Calculated properties

InGaZnO4 in the amorphous phase, O atom (bonded to 1 In, 1 Ga and 1 Zn; 3.26 Å from the defect) at an O vacancy (charge +2; the missing O was bonded to 2 In and 2 Zn; nearest metals Zn at 2.0 Å, In at 2.2 Å, In at 2.5 Å, Zn at 2.6 Å and Ga at 3.1 Å); r²SCAN (remark: not checked against measurements; a learned potential made the glass; includes a lasting rearrangement of the glass; without the cell's charged background, about 0.2 eV higher per unit of positive charge; with the core hole its sign may differ); initial-state O 1s core-level binding energy shift relative to the O average in the defect-free film 0.00 eV; initial-state ΔBE(O 1s) vs. the same atom without the defect 0.02 eV